a free-standing (111) film of 5 cation layers cut from polar orthorhombic (Pca21) Hf0.5Zr0.5O2, polar axis c, Hf and Zr in alternate planes, with 4 × (O added as a peroxide) on each face per 45 Å² cell
functional: r2SCAN+rVV10
remark: not checked against measurements
polar displacement in the film's middle as a share of the bulk's (along the bulk's direction): 72 %
polar displacement of the cations relative to the anions in the film's middle (in-plane magnitude): 0.210 Å
polar displacement of the cations relative to the anions in the film's middle (toward the positive face): 0.057 Å